Simulation summary

cubic BAs, B-site vanadium; DD-RSH-CAM; r_min(V–B), charge state q = +1 2.17 Å; Δr(V) from the lattice site, q = +1 1.92 Å; r_min(V–B), charge state q = 0 2.18 Å; Δr(V) from the lattice site, q = 0 1.91 Å; r_min(V–B), charge state q = -1 2.26 Å; Δr(V) from the lattice site, q = -1 1.83 Å